Compound; Symmetry; Functional; Spin Hall conductivity in r2SCAN with the spin along its own flow [ħ/e S/cm]; Spin Hall conductivity in r2SCAN [ħ/e S/cm]
NbSn; P213, no. 198; r²SCAN, intrinsic part, bands filled at 300 K; 282; -525
Hf2ZrO; Cc, no. 9; r²SCAN, intrinsic part, bands filled at 300 K; 135; -232
PtBiSb; P213; r²SCAN, intrinsic part, bands filled at 300 K; 51; 154
PbCu2Te2S; Imm2; r²SCAN, intrinsic part, bands filled at 300 K; 92; 215